First-principles data

formula & symmetry & case & theory & remark & result \\
\hline
OH⁻-mediated Al–N bond scission in the AlN model cluster AlCl2(H2O)-NH2 in water & - & reactants plus 3 explicit H2O, etchant conc. 1 M, hydrolysis route & ωB97M-V/C-PCM//B3LYP-D4 & this method missed its lab check; the change with temperature is unreliable; the metal has fewer neighbors than in many solids, so may react far more easily than its film; the metal may hold too few waters; ωB97M-V's barriers on metals are below measured ones & lg(k/s⁻¹) per bond from Eyring theory at 80 °C and c(etchant) = 1 mol/L 8.6 \\
hafnium nitride & Fm-3m & iron diffusion by exchange with a vacancy, Hf-substitutional, in a pair with V_Hf, rich limits at Δμi = 0 or zero vacancy formation energy, whichever is reached first, without other compounds & DFT (r2SCAN) & this method missed its lab check; diffusion in real samples may be far faster & activation energy for diffusion including vacancy formation in the hafnium-rich limit 4.09 eV; activation energy for diffusion including vacancy formation in the nitrogen-rich limit 3.20 eV \\
an O vacancy in amorphous In-Mg-Zn oxide (In:Mg:Zn = 3:1:2) & - & - & DD-PBE0 & a learned potential made the glass; not checked against measurements; only 5 of 12 sites gave a value; in r2SCAN it would probably ionise first at most sites; a larger cell would probably lower r2SCAN's barrier at most sites & inter-site standard deviation of the lowest single-step vacancy migration energy, charge 0 0.24 eV \\
amorphous InGaZnO4 surface model (OH coverage = 6.9 nm⁻²) & - & loss peak (mostly the symmetric C-H stretch of CH3 bonded to Al) in the infrared difference spectrum (after less before, reacting groups only, field normal to the surface, 20 cm-1 line width) of the step O-AlMe(OiPr)* + H2O → O-Al(OH)(OiPr)* + CH4 (earlier: AlMe2(OiPr) monomer binds at O-H and loses Me as CH4), 1.2 nm² supercell & r²SCAN+rVV10 & not checked against measurements; one small patch, and a learned potential made the glass; the product may have lower forms & IR int. loss (normalized per cell, height-matched single line) 17 km/mol \\
zinc-blende aluminum arsenide & - & H_i–V_As, charge state -2 & DFT (r2SCAN) & such values missed their lab check, which had only other elements; one k-point can split like atoms by about 0.3 eV & initial-state Al 2p core-level binding energy shift relative to the pristine crystal for an atom 0.6 Å from the defect center -0.96 eV; initial-state Al 2p core-level shift (CLS) in binding energy vs. pristine bulk, mean over 2 atoms 2.7 Å from the defect centre -1.23 eV; initial-state Al 2p core-level binding energy shift relative to the pristine crystal for an atom 2.9 Å from the defect center -0.71 eV; initial-state Al 2p core-level shift (CLS) in binding energy vs. pristine bulk, mean over 2 atoms 4.1 Å from the defect centre -0.65 eV; initial-state Al 2p core-level binding energy shift relative to the pristine crystal for an atom 5.1 Å from the defect center -0.47 eV \\
a-In-Ga-O (cation ratio In:Ga = 2:1) & - & O atom (bonded to 1 In and 2 Ga; 3.05 Å from the defect) at interstitial H (charge -1; as a hydroxyl; nearest metals In at 2.5 Å, In at 2.7 Å, In at 2.7 Å, In at 2.7 Å and In at 2.8 Å) & HSE06 on r²SCAN geometries & such values missed their lab check; a learned potential made the glass; metals trap two of the electrons, and in HSE06 such forms are almost never as stable as charge +1; includes a lasting rearrangement of the glass & C_Q (e²qQ/h) of ¹⁷O 5.21 MHz \\
a shorted capacitor of wurtzite Al0.67Sc0.33N (0001) between Ti-ended TiN(111) electrodes & - & 8 cation planes thick, ordered alloy with zigzag chains of the rarer cation, rock-salt TiN strained to fit the film, abrupt single-domain model, with Hf in place of all the outermost cations at its top interface, polarized away from the top interface & LDA on r²SCAN+rVV10 geometries & not checked against measurements; the electrode is strained by up to 5.6% & Φn(top interface) − Φn(stoichiometric top interface) -0.01 eV \\
bare MgO(100) & - & surface Mg atom (bonded to 5 O, and to F of the adsorbate; 0.1 Å above the adsorbate-free surface's top heavy atom; one of 4 alike) beside intact adsorbed MoF6, coverage 0.71 per nm² & HSE06 ΔSCF on r²SCAN+rVV10 geometries & its lab check passed, but had no case like this; its calibration, in a metal, may not carry over; a bond of the surface opens & Mg 2p3/2 binding energy (referenced to the vacuum level of the adsorbate-free surface, calibrated to one measured line) 53.98 eV \\
TaI* → Ta* + I* bond scission on Al-terminated Al3Ta (110) pre-covered with 17.2 Al nm⁻² & - & 1.4 nm² surface supercell & r²SCAN+rVV10//rev-vdW-DF2 & this method puts whole depositions too far uphill; the surface itself rearranges; an adsorbed state may be short-lived & reaction energy with each species adsorbed separately 0.94 eV \\
O interstitial in amorphous In-Zn-O (In:Zn = 1:1) & - & at a site where it sits at charge 0 as a peroxide ion, one O bonded to Zn at 1.96 and 2.09 Å, the other O to Zn at 2.06 Å and In at 2.13 Å, EF at the CBM, referenced to ½O2 & HISS & a learned potential made the glass; not checked against measurements, and a related check on crystals missed; a single hole may be bound too weakly; one site in one model & E_form, charge state -1 0.60 eV \\
pristine Al(111) & - & ordered monolayer of the sulfonic acid C6H6O3S (R-SO3H → RSO3* + ½ H2, R = phenyl), molecular coverage 4.84 nm⁻², 2 per periodic cell & rev-vdW-DF2 & not checked against measurements & work function of the surface without the monolayer 4.24 eV \\
wurtzite aluminum nitride & - & Pd_Al center, charge -1, spin 1, about Cs symmetry, nucleus: Al with 4 N at 1.81 to 1.90 Å, 3.16 Å from the atom with the most spin, mean of 2 alike & r²SCAN on HSE06 geometries & - & ²⁷Al quadrupolar coupling constant -5.75 MHz; site spin magnetisation (Voronoi-cell integration) -0.001 electrons \\
gaseous Ru(Me-amd) & - & name: (N,N'-dimethylacetamidinato)ruthenium & binary-encounter-Bethe (BEB) theory on G0W0 levels//ωB97X-D3(BJ) & not checked against measurements; a ground state's spin is unsure & total electron ionization cross section at 8 eV 0.646 Å²; total electron ionization cross section at 10 eV 2.15 Å²; total electron ionization cross section at 12 eV 3.95 Å²; total electron ionization cross section at 15 eV 6.88 Å²; total electron ionization cross section at 20 eV 12.2 Å²; total electron ionization cross section at 30 eV 19.1 Å² \\
Mg on Ga's site with added H near the interface of Si3N4 on the polar faces of Al0.25Ga0.75N & - & Al0.25Ga0.75N side of interface 1 with Si3N4 (Al0.25Ga0.75N(0001), metal polarity), distance 3.1 Å & DFT (r2SCAN) & one site in one model; its depth differs with its charge; not checked against measurements & final-minus-initial energy of the passivation reaction, exchanging atoms with molecular H2, at EF = Ev + Eg/2 of Al0.25Ga0.75N -1.17 eV \\
pentatitanium trisilicide & P63/mcm & one N atom captured by the Si monovacancy, N uptake from NH3 with H2 evolution, at a site bordered by 4 Ti, counting the cost of creating the vacancy by moving one Si to its elemental phase & r²SCAN+rVV10 on rescaled r²SCAN geometries & not checked against measurements; a site further from the vacancy may bind it more & solution energy without ZPE correction 2.04 eV; solution energy including r2SCAN zero-point energy 1.58 eV \\
TiN & Fm-3m & in shear on (111) along [11-2], other stresses relaxed & DFT (r2SCAN) & past the first instability in r2SCAN & Cauchy shear stress τ under 38.5% shear deformation 49.1 GPa; Cauchy shear stress τ under 42% shear deformation 50.0 GPa; Cauchy shear stress τ under 45.5% shear deformation 50.4 GPa; Cauchy shear stress τ under 49% shear deformation 50.1 GPa; Cauchy shear stress τ under 52.5% shear deformation 49.2 GPa \\